Crystal & Symmetry & System & Method & Remark & Isotropic hyperfine interaction constant A$_{iso}$ for ⁸⁷Sr [MHz] & ⁸⁷Sr anisotropic hyperfine coupling b (A∥ = a + 2b) [MHz] \\
\hline
hexagonal lanthanum(III) oxide & P-3m1 & pair made of La-site Sr and a vacancy on the O sublattice (Sr$_\text{La}$–V$_\text{O}$), charge 0, spin 1/2, on the O site with 6 La at a mean 2.73 Å, about Cs symmetry, nucleus: Sr with 6 O at 2.38 to 2.87 Å, part of the defect, 5.65 Å from the atom with the most spin & DD-PBE0 on HSE06 geometries & the isotropic part lacks core polarization & -20.6 & -2.96 \\
ordered Hf$_{0.5}$Zr$_{0.5}$O$_{2}$ & Pc & pair made of Hf-site Si and Hf-site Sr (Si$_\text{Hf}$–Sr$_\text{Hf}$), polar orthorhombic phase, Hf and Zr in alternate (001) planes, charge -1, spin 1/2, about C1 symmetry, nucleus: Sr with 8 O at 2.35 to 2.93 Å, part of the defect, 4.54 Å from the atom with the most spin & PBEsol on HSE06 geometries & this charge is never the stable one; the isotropic part lacks core polarization & -5.19 & -1.44 \\
monoclinic hafnium dioxide & - & pair made of Hf-site Sr and Hf-site W (Sr$_\text{Hf}$–W$_\text{Hf}$), charge -1, spin 1/2, about C1 symmetry, nucleus: Sr with 7 O at 2.28 to 2.46 Å, part of the defect, 3.32 Å from the atom with the most spin & PBEsol on HSE06 geometries & the isotropic part lacks core polarization & -2.09 & -0.30 \\
tetragonal SrTiO3 & I4/mcm & Ru on Ti's site, charge 0, spin 1, about C1 symmetry, nucleus: Sr with 12 O at 2.65 to 2.87 Å, 3.39 Å from the atom with the most spin & PBEsol on HSE06 geometries & some of the distortion may be the host's own; the isotropic part lacks core polarization & -0.69 & -0.17 \\
m-zirconium oxide & - & pair made of Zr-site Nb and Zr-site Sr (Nb$_\text{Zr}$–Sr$_\text{Zr}$), charge -2, spin 1/2, about C1 symmetry, nucleus: Sr with 7 O at 2.29 to 2.48 Å, part of the defect, 3.34 Å from the atom with the most spin & hybrid DFT (HSE06) & the isotropic part lacks core polarization & -0.31 & -0.12 \\